First-principles data

At the r2SCAN+rVV10 level, the reaction NH2* + N2H4 → NHNH2* + NH3 (surface group's replacement) on amorphous Si2N2O with 1.7 NH2, 3.4 OH and 3.4 NH per nm² (1.18 nm² cell) (remark: its edge-sharing tetrahedra may be unusually reactive; one patch of a glass that a learned potential made) shows a position of the slab's highest filled level on the vacuum scale following the reaction and release of any volatile product of -5.67 eV, a vacuum-aligned lowest empty level of the slab after reaction and purge of any gaseous product of -1.30 eV and a change in outward dipole moment per cell from the pre-reaction to the post-reaction surface (any gaseous product removed) of -0.11 e Å.
According to RPBE on r2SCAN geometries, a Hf_Ta center in Ta5N6 (P6_3/mcm) (energetically preferred site among the inequivalent ones) (remark: not checked against measurements) has a solution energy of Hf relative to bulk Hf and bulk Ta of -1.74 eV.
At the LAK on r2SCAN geometries level, Sr-substituted InGaZnO4 (R3m, 11.1% of the Zn sublattice, 1.4×10²¹ cm⁻³) (crystalline, Ga and Zn in distinct layers, ordered neutral dopants, lattice constants fixed at pristine r2SCAN values, SOC neglected) (remark: not checked against measurements) shows a host-band free-carrier count per dopant of 0.00.
According to HSE06 on r2SCAN geometries, an O atom (bonded to 2 In and 1 Ga; 3.87 Å from the defect) (the lower in coupling of 2 such) at interstitial H (charge +1; as a hydroxyl; nearest metals In at 2.5 Å, In at 2.6 Å, In at 2.7 Å, In at 2.7 Å and Ga at 3.2 Å) in a-In-Ga-O (cation ratio In:Ga = 2:1) (remark: such values missed their lab check; a learned potential made the glass; the sign means little, as η is near 1) has a ¹⁷O quadrupolar coupling constant C_Q of 4.60 MHz.
According to HSE06 on r2SCAN geometries, a Ga atom (bonded to 4 O; 3.74 Å from the defect) at an O vacancy holding two H (charge 0; as two H on metals; the missing O was bonded to 3 Ga; nearest metals Ga at 1.9 Å, Ga at 2.1 Å, Ga at 2.6 Å, Ga at 3.0 Å and Ga at 3.4 Å) in amorphous Ga-Zn oxide (Ga:Zn = 5:1) (remark: such values missed their lab check; a learned potential made the glass) has a nuclear quadrupole coupling constant C_Q of ⁷¹Ga of -23.9 MHz.
According to PBEsol on HSE06 geometries, a nearest-neighbor La_Zr–v_O pair in zircon-type ZrSiO4 (charge -2, spin 1/2, about Cs symmetry, nucleus: O with 1 Si at 1.61 Å, 1 Zr at 2.08 Å and 1 La at 2.60 Å, 4.67 Å from the atom with the most spin) has an a_iso(¹⁷O) of -5.93 MHz, an anisotropic part b of the ¹⁷O hyperfine interaction (A∥ = a_iso + 2b) of -0.48 MHz, a CQ(¹⁷O) of -3.07 MHz and a Voronoi atomic spin population ρ of 0.005 electrons.
At the DFT-PBEsol level, one adsorbed tantalum atom at a step with a triangular microfacet (B type) on the (111) surface of platinum (remark: the adatom is metastable, as it's lower once it enters or rearranges the surface) shows an adsorption energy difference between the foot of the step and the terrace (step minus terrace, negative if the step is favored) of -1.414 eV.
According to LC-ωPBE-D3(BJ)/SMD//B3LYP-D4, the rupture of the Si–Cl bond of the post-halogen-etch silicon model cluster Si(SiH3)3–Cl by HF(aq) (no added explicit water, 1 mol L⁻¹ etchant, direct reaction path bypassing any adduct) (remark: this method missed its lab check) has a G(reactant complex) − G(separated reactants) at 25 °C of 23.8 kJ/mol, a ΔGTS vs. isolated reactants (Si–F formation + Si–Cl scission + H transfer, T = 25 °C) of 166.7 kJ/mol and a free energy of the product complex with respect to the isolated reactants at 25 °C of 13.6 kJ/mol.